First-principles data

V<sub>5</sub>W<sub>4</sub>Zn (No. 123) by r2SCAN meta-GGA => interband part of Im ε(ω) at a photon energy of 0.5 eV 104, interband part of Im ε(ω) at a photon energy of 0.75 eV 73, interband part of Im ε(ω) at a photon energy of 1 eV 52, interband part of Im ε(ω) at a photon energy of 1.25 eV 40, interband part of Im ε(ω) at a photon energy of 1.5 eV 32, interband part of Im ε(ω) at a photon energy of 2 eV 23
ordered BaHg<sub>0.5</sub>Zn<sub>0.5</sub>OSe (No. 156) by r²SCAN shifted to the HSE06 gap => refractive index n (λ → ∞) 2.34, high-frequency dielectric constant 5.46, n at 589 nm 2.62, double refraction at long wavelengths 0.241, refractive-index anisotropy at 589 nm 0.454, threshold energy for direct absorption of 1 per micrometer 1.89 eV
Tl3U2VS6 (C2/m) by r2SCAN meta-GGA => electron DOS mass m<sub>de</sub> 2.3 m_0, conduction-band effective DOS at 300 K 8.5e+19 per cm³, energy separation to the next conduction band of the same spin 0.00 eV, energy separation to the opposite-spin conduction band minimum 0.16 eV, hole effective mass m<sub>p</sub>* 1.0 m_0, hole DOS mass m<sub>dh</sub> 1.1 m_0
EuO<sub>7</sub>TaY<sub>2</sub> (No. 63) by r²SCAN shifted to the HSE06 gap => threshold energy for direct absorption of 1 per micrometer 3.42 eV, calculated absorption edge offset above E<sub>g</sub> 0.27 eV, threshold energy for direct absorption of 10 per micrometer 4.43 eV, coefficient of direct absorption for 589 nm light 0.00 per μm, ideal solar cell efficiency η (thickness L = 0.5 μm, direct absorption) 1.6 %